With r2SCAN+rVV10, we obtain for SrSb2 (P21/m) a sunlight absorbed by an opaque piece of 52 %, a daylight through a 10 nm film of 24 %, a width of hyperbolic range of 0.00 eV and a mean interband ε2 from 800 to 2500 nm of 15.
With r2SCAN, we obtain for ZrCu3 (Fm-3m) a unscreened plasma energy of free electrons of 5.04 eV, a lowest plasmon of 13.76 eV, a plasmonic quality −ε1/ε2 at 633 nm of 0.22, a sunlight absorbed by an opaque piece of 42 %, a daylight through a 10 nm film of 42 % and a mean interband ε2 from 800 to 2500 nm of 27.
Calculations on Ca2AuN (R3m) with r2SCAN yield a bulk modulus of 61 GPa.
Calculations on Fe2ScO2(BO3) (Pbam) with r2SCAN+U yield a bulk modulus of 162 GPa.